Calculated properties

Compound	Space group	System	Functional	Calculated bandgap energy [eV]
rhombohedral Bi1 Ca1 La1 O6 Zr1	R3, rhombohedral	constrained to the SrLaBiZrO₆ lattice	vdW-DF-cx	3.44